Computed values

compound & symmetry & system & functional & result \\
\hline
ordered W0.5Mo0.5C & Pmm2 & C-site P (P_C) (next to 4 Mo and 2 W), with 12.5% phosphorus & DFT (PBEsol) & unit cell dimension a 2.867 Å; unit-cell parameter b 2.941 Å; lattice parameter c 5.087 Å; average of the 6 shortest interatomic distances from the doping site 2.305 Å; volumetric strain based on volume per atom 4.981 % \\
ordered Hf0.25Ti0.75O2 & Cm & Ti-site Sb (Sb_Ti) (site 3 of 3), with 16.7% antimony & DFT (PBEsol) & unit cell dimension a 10.63 Å; unit-cell parameter b 3.866 Å; lattice parameter c 7.685 Å; average of the 6 shortest interatomic distances from the doping site 1.996 Å; volumetric strain based on volume per atom 2.737 % \\
Al2NP & P3m1 & - & DFT (r2SCAN) & unit cell dimension a 3.462 Å; lattice parameter c 5.757 Å \\
lead telluride (PbTe) & I4/mmm & at a (001) biaxial strain of +1% & DFT (PBEsol) & unit cell dimension a 4.602 Å; lattice parameter c 6.439 Å \\
ordered SnS1.5Te0.5 & Ima2 & Sn-site In (In_Sn) (next to 4 S and 2 Te), substituted fraction x = 1/8 & DFT (PBE) & unit cell dimension a 7.499 Å; unit-cell parameter b 11.05 Å; lattice parameter c 7.627 Å; average of the 6 shortest interatomic distances from the doping site 2.767 Å; volumetric strain based on volume per atom -1.908 % \\
InGaPAs & Pmm2 & - & DFT (PBEsol) & unit cell dimension a 4.050 Å; unit-cell parameter b 4.076 Å; lattice parameter c 5.800 Å; crystallographic density D_x 5.037 g/cm³; average nearest-neighbour interatomic distance 2.449 Å; mean Ga–neighbor distance (4 nearest neighbors) 2.429 Å \\
ordered Sn0.2Si0.8C & R3m & C-site P (P_C) (site 4 of 5), substituted fraction x = 1/20 & DFT (PBEsol) & unit cell dimension a 3.206 Å; lattice parameter c 39.52 Å; average of the 4 shortest interatomic distances from the doping site 2.192 Å; volumetric strain based on volume per atom 2.852 % \\
NaLiGaH2 & I4mm & - & DFT (PBE) & unit cell dimension a 3.012 Å; lattice parameter c 14.38 Å \\
TaWS3Se & P3m1 & Ta-site In (In_Ta), substituted fraction x = 1/4 & PBE+D3(BJ) & unit cell dimension a 3.294 Å; lattice parameter c 12.19 Å; average of the 6 shortest interatomic distances from the doping site 2.581 Å; volumetric strain based on volume per atom 2.305 % \\
Ba2ZrTiO6 (barium zirconium titanium oxide) & P4mm & Zr-site Hf (Hf_Zr), substituted fraction x = 1/4 & DFT (PBE) & unit cell dimension a 5.806 Å; lattice parameter c 4.240 Å; average of the 6 shortest interatomic distances from the doping site 2.104 Å; volumetric strain based on volume per atom -0.353 % \\
NbMoSe2Te2 & P-6m2 & - & rev-vdW-DF2 & unit cell dimension a 3.494 Å; lattice parameter c 13.25 Å \\
Na2CoGaO4 (sodium cobalt gallium oxide) & C2/m & O-site N (N_O) (next to 2 Co and 1 Ga), substituted fraction x = 1/16 & DFT (PBEsol) & unit cell dimension a 10.64 Å; unit-cell parameter b 2.940 Å; lattice parameter c 5.088 Å; average of the 3 shortest interatomic distances from the doping site 1.892 Å; volumetric strain based on volume per atom 0.460 % \\
dhcp cobalt & P6_3/mmc & Fe on a lattice site (Fe_Co) (site 2 of 2), with 6.25% iron & DFT (PBE) & unit cell dimension a 2.491 Å; lattice parameter c 8.099 Å; average of the 12 shortest interatomic distances from the doping site 2.500 Å; volumetric strain based on volume per atom 0.379 % \\
NbVO5 & Cm & Ta substituting for Nb, 1 in 4 & DFT (r2SCAN) & unit cell dimension a 12.30 Å; unit-cell parameter b 3.709 Å; lattice parameter c 4.008 Å; average of the 6 shortest interatomic distances from the doping site 1.996 Å; volumetric strain based on volume per atom -0.393 % \\
Ba2SnTiO6 & Fm-3m & - & DFT (PBE) & unit cell dimension a 8.202 Å \\
ordered Ge0.5Si2.5N4 & I-4 & Si-site Ga (Ga_Si) (site 2 of 2), substituted fraction x = 1/20 & DFT (r2SCAN) & unit cell dimension a 6.502 Å; lattice parameter c 6.572 Å; average of the 4 shortest interatomic distances from the doping site 1.916 Å; volumetric strain based on volume per atom 1.027 % \\
RbAu4In2 intermetallic & I4/mcm & Rb-site Cs (Cs_Rb), substituted fraction x = 1/4 & DFT (r2SCAN) & unit cell dimension a 9.010 Å; lattice parameter c 8.286 Å; average of the 8 shortest interatomic distances from the doping site 3.544 Å; volumetric strain based on volume per atom 1.252 % \\
CdZn2Se3 (cadmium zinc selenide) & P3m1 & Cd-site In (In_Cd) (site 2 of 2), substituted fraction x = 1/6 & DFT (r2SCAN) & unit cell dimension a 4.095 Å; lattice parameter c 20.58 Å; average of the 4 shortest interatomic distances from the doping site 2.707 Å; volumetric strain based on volume per atom 0.880 % \\
ZrTiAl2Sb2 (zirconium titanium aluminum antimonide) & F222 & Sb-site As (As_Sb), with 25% arsenic & DFT (r2SCAN) & unit cell dimension a 5.353 Å; unit-cell parameter b 9.131 Å; lattice parameter c 9.365 Å; average of the 14 shortest interatomic distances from the doping site 3.098 Å; volumetric strain based on volume per atom -3.500 % \\
LiVF3 (lithium vanadium fluoride) & R3c & - & DFT (PBEsol) & unit cell dimension a 5.143 Å; lattice parameter c 14.01 Å; crystallographic density D_x 3.567 g/cm³; average nearest-neighbour interatomic distance 1.939 Å; mean V–neighbor distance (6 nearest neighbors) 2.061 Å \\
CaZnPI & R3m & - & DFT (PBE) & unit cell dimension a 4.097 Å; lattice parameter c 24.03 Å \\
ordered Ga0.75Al0.25Sb & P3m1 & Sb-site As (As_Sb) (site 1 of 4), substituted fraction x = 1/16 & DFT (r2SCAN) & unit cell dimension a 4.316 Å; lattice parameter c 14.22 Å; average of the 4 shortest interatomic distances from the doping site 2.530 Å; volumetric strain based on volume per atom -1.369 % \\
In2AlP2As & P3m1 & As-site Te (Te_As), substituted fraction x = 1/4 & DFT (r2SCAN) & unit cell dimension a 4.145 Å; lattice parameter c 10.23 Å; average of the 4 shortest interatomic distances from the doping site 2.839 Å; volumetric strain based on volume per atom 2.606 % \\
PbMnI4 (lead manganese iodide) & R-3m & - & PBE+D3(BJ) & unit cell dimension a 4.261 Å; lattice parameter c 41.83 Å \\